First-principles data

With r2SCAN+rVV10, we obtain for the reaction O-H* + Si(OEt)4 + MeNH2 → O-Si(OEt)3* + EtOH + MeNH2 (first ligand exchange) on (101) surface of α-cristobalite SiO2 with 4.9 Q³ silanols per nm² (in-plane supercell area of 1.63 nm²) (remark: this method missed its lab check on barriers) an activation barrier (from the adsorbed state) of 0.65 eV, a transition-state energy (relative to the separated reactants) of -1.50 eV, a reverse barrier (from the adsorbed products) of 0.99 eV and an overall barrier (largest rise from any state to a later one, desorption included) of 1.72 eV.
With HSE06-D3(BJ)//r2SCAN+rVV10, we obtain for the etch step (*Ge)GeF3 + H(g) → *Ge• + GeHF3(g) (H• breaking the last Ge-Ge back bond; once the site has reacted with 2 F2) on F-terminated Ge(110) with one F per top-layer Ge atom (surface area of 1.36 nm² per cell) (remark: this method missed its lab check on barriers; a barrierless path may exist; its electronic state is in doubt; semilocal DFT tends to lower or remove radicals' barriers) an activation barrier (from the adsorbed state) of 0.62 eV and a transition-state energy (relative to the separated reactants) of 0.60 eV.